Calculated properties

[hybrid DFT (HSE06)] GaRb3F6 in P-1, No. 2, Cd_Ga, 1 out of 4: calculated widest gap near the Fermi level = 5.702 eV, calculated gap between filled and empty levels = 1.044 eV, net spin moment of the cell = 1 μB, largest spin moment on one atom = 0.257 μB
[v2-sregTM] Au4Cd2Mg2Ba3 in Imm2, No. 44: density of states within about 0.4 eV of the Fermi level = 0.543 states/eV per atom
[hybrid DFT (HSE06)] BiAlO3, (100) film, about 8 Å thick (on the ordered crystal's own axes), with Sc for the outermost Bi: electron affinity = 2.80 eV
[optB86b-vdW] SnGeO4 in I41md, Sb substituting for Ge, 25% Sb: calculated widest gap near the Fermi level = 0.520 eV, calculated gap between filled and empty levels = 0.000 eV
[DFT (r2SCAN)] CuAu3 in I4/mmm, No. 139, (100) surface plane, 9.9 Å slab: surface energy = 1.16 J/m²
[WC] Zn4Cd3O7 in Cm, No. 8, V_Zn^{×} (site 3 of 4), supercell size: 28 atoms: net spin moment of the cell = 1.912 μB, largest spin moment on one atom = 0.430 μB
[DFT (r2SCAN)] Ba3Al2Ge2 in Immm, (100) surface, 10.8 Å film: density of states within about 0.2 eV of the Fermi level = 0.916 states/eV per atom
[vdW-DF-cx] MoHf3C3N in Amm2, No. 38: density of states within about 0.4 eV of the Fermi level = 0.327 states/eV per atom
[hybrid DFT (HSE06)] CoBa2N2 in C2/m, No. 12, (010) surface plane, 11.2 Å slab (remark: doubtful: it includes the strain energy of another functional's geometry): surface energy = 0.36 J/m²
[DFT (r2SCAN)] Sc4Mg5 in I4/mmm, No. 139, (110) surface plane, 13.3 Å slab: density of states within about 0.2 eV of the Fermi level = 1.134 states/eV per atom
[DFT (r2SCAN)] MoNb3CN2 in Immm, No. 71, (100) surface plane, 10.9 Å slab: surface energy = 1.70 J/m²
[DFT (PBEsol)] SnLa2O5 in Pbam, No. 55, Ga_Sn, 1 out of 4 (remark: doubtful: the moment doesn't fit the electron count, so bands are partly filled on this k-mesh): net spin moment of the cell = 0.691 μB, largest spin moment on one atom = 0.172 μB